DFT results

LaAu2Al3 (space group C2/m) by r2SCAN → intrinsic resistivity at 300 K 29 μΩ-cm
tetragonal Nb5Se4 (space group I4/m, no. 87) by PBEsol → intrinsic resistivity at 300 K 80 μΩ-cm
monoclinic La7Pt5 (space group C2/m, no. 12) by r2SCAN → intrinsic resistivity at 300 K 121 μΩ-cm
tetragonal Pt5InP (space group P4/mmm, no. 123) by r2SCAN → intrinsic resistivity at 300 K 17 μΩ-cm